DFT results

reduced-density amorphous InGaZnO4 (ρ = 5.24 g cm⁻³), Zn atom (bonded to 4 O; 3.73 Å from the defect) at interstitial H (charge -1; as a hydroxyl; nearest metals Ga at 2.4 Å, Zn at 2.8 Å, In at 2.9 Å, Ga at 3.0 Å and Ga at 3.2 Å) by HSE06 on r2SCAN geometries (remark: such values missed their lab check; a learned potential made the glass; it may ionize in a larger cell; metals trap two of the electrons, and in HSE06 such forms are almost never as stable as charge +1; includes a lasting rearrangement of the glass) -> ⁶⁷Zn quadrupolar coupling constant C_Q 21.4 MHz